[r2SCAN meta-GGA] Mn replacing Ni at a (101) twin boundary in NiSi (MnP-type), 0.99 solute atoms per nm² (remark: not checked against measurements; a lower structure may exist; the solute's site lies off the boundary plane; the functionals disagree on the sign): energy of segregation from the same kind of site in bulk NiSi to the most stable site (negative if bound) = -0.04 eV